## Cu in Fm-3m, under a constant hydrostatic pressure of 4 GPa, in tension along [100], other stresses relaxed, stress and strain counted from the hydrostatic state
r2SCAN results
remark: past the first instability in r2SCAN
ΔV/V0 at 25% tensile strain: 11.1 %
ΔV/V0 at 27.5% tensile strain: 12.8 %
ΔV/V0 at 30% tensile strain: 14.5 %
ΔV/V0 at 32.5% tensile strain: 16.2 %
ΔV/V0 at 35% tensile strain: 18.1 %
ΔV/V0 at 37.5% tensile strain: 19.9 %

## monoclinic HfO2 in P21/c, Mo on Hf's site, charge -3, spin 1/2, about C1 symmetry, nucleus: O with 3 Hf at 2.08 to 2.14 Å, 2.77 Å from the atom with the most spin
HSE06 results
remark: this charge is never the stable one
isotropic ¹⁷O hyperfine constant A_iso: -18.6 MHz
¹⁷O anisotropic HFCC A_aniso (A∥ = A_iso + 2A_aniso): -3.10 MHz
¹⁷O NQCC: 1.59 MHz
quadrupole asymmetry parameter: 0.43
net spin within the atom's Voronoi cell: 0.027 electrons
s contribution to the site's PAW-sphere spin magnetisation: 0.002 electrons

## underdense amorphous InGaZnO4 of density 5.24 g/cm³, O atom (bonded to 2 Ga and 2 Zn; 2.71 Å from the defect) at interstitial H (charge -1; as H on metal; nearest metals Zn at 1.6 Å, Zn at 2.6 Å, Ga at 2.7 Å, Zn at 3.1 Å and In at 3.1 Å)
HSE06 on r2SCAN geometries results
remark: such values missed their lab check; a learned potential made the glass; usually not the lowest form at this charge
¹⁷O quadrupolar coupling constant C_Q: 3.16 MHz

## Si–Si bond cleavage by aqueous HF2⁻ at the (100)-like SiH2-Si edge site of the H-terminated Si10 cage cluster, associative pathway, 3 additional explicit waters, etchant concentration 1 mol/L
r2SCAN-D4/SMD//B3LYP-D4 results
remark: this method missed its lab check
ΔG of the reactant complex vs. separated reactants (25 °C): 25.9 kJ/mol
Gibbs free energy of the first transition state (Si-F bond formation and 2 H transfers) relative to the separated reactants at 25 °C: 64.2 kJ/mol
Gibbs free energy of the first intermediate (adduct) relative to the separated reactants at 25 °C: 49.9 kJ/mol
Gibbs energy of the 2nd intermediate with respect to the infinitely separated reactants at 25 °C (bond ruptured, new group attached to the centre): 81.0 kJ/mol
G(TS3, H transfer) − G(isolated reactants) at 25 °C: 75.5 kJ/mol
G_rel of the product complex (25 °C, reference: infinitely separated reactants): -39.0 kJ/mol

## the reaction CH3C(C)C(C)CH2* + O* → CH2C(C)C(C)CH2* + OH* on Ru(0001)
rev-vdW-DF2 results
remark: not checked against measurements
energy of reaction with all species adsorbed separately: 0.71 eV

## reaction Rh(Cp)* → Rh(cyclo[CCHCHCHCH])* + H* on Rh(111)
rev-vdW-DF2 results
remark: this method puts whole depositions too far uphill
energy of reaction with all species adsorbed separately: -0.08 eV

## amorphous SiO2 surface bearing 4.1 OH groups per nm², reaction Ru(tmm)(CO)3 → Ru(tmm)(CO)2* + CO (Ru(tmm)(CO)3 = tricarbonyl(trimethylenemethane)ruthenium) at a full inhibitor layer of tris(dimethylamino)(methyl)silane (bound by SiMe(NMe2)3 + H* → SiC5H15N2* + C2H7N; 1.4 per nm²), 1.45 nm² supercell, gas pressure 10 Pa
transition-state theory on HSE06-D3(BJ)//r2SCAN+rVV10 results
remark: not checked against measurements; one patch of a glass that a learned potential made; the slab has a lower form; with estimated vibrations
Arrhenius activation energy referenced to the adsorbed state at 250 °C: 1.93 eV
log10 of the forward rate constant from the adsorbed state (s⁻¹) at 250 °C: -6.6
log10 of the back-reaction rate constant in s⁻¹ at 250 °C: 12.0
log10 of the reaction probability per impingement at T = 250 °C: -18.6

## NH3(ads) → NH2(ads) + H(ads) on the Ir(111) surface
r2SCAN+rVV10//rev-vdW-DF2 results
remark: not checked against measurements
energy of reaction with all species adsorbed separately: 0.25 eV

## the aqueous cleavage of the Si-N bond of SiF3-NHSiH3 (a cluster model of silicon nitride) by OH⁻, 3 further explicit waters, etchant at 1 mol/L, associative path
ωB97M-V/SMD//B3LYP-D4 results
remark: this method missed its lab check; the change with temperature is unreliable; ωB97M-V's Si-N barriers are far below those from measured etch rates
Gibbs free energy barrier at 80 °C (largest rise from the reactants or any preceding minimum): 64.9 kJ/mol
per-bond log10 TST rate (rate in s⁻¹) for 1 M etchant at T = 80 °C: 3.3

## clean (110) surface of Mo, reaction MoF6 → MoF5* + F* (dissociative adsorption), cell cross-section 1.12 nm² parallel to the surface
r2SCAN+rVV10 results
remark: a structure isn't fully relaxed; other bonds change too; the saddle covers only a later part of the step
Bader net atomic charge on the reacting F atom, transition state: -0.74 e

## Si(111) covered by 1 ML F (one per top Si atom), etch step (*Si)3Si• + CCl4(g) → (*Si)3SiCl + CCl3(g) (the dangling bond taking Cl from CCl4), simulation cell with a 1.15 nm² cross-section parallel to the surface
r2SCAN+rVV10 results
length of the Si–Cl bond formed in the reaction, in the product geometry: 2.06 Å

## w-Al0.75Sc0.25N:Ga with Ga at 8.33% of cation sites, (0001)-oriented film at +3% epitaxial strain, biaxial, one Al32Sc12Ga4N48 special quasirandom structure, uniform switching through the hexagonal layered (h-BN-type) phase
LDA results
Psp (half the switching charge along c): 96.1 μC/cm2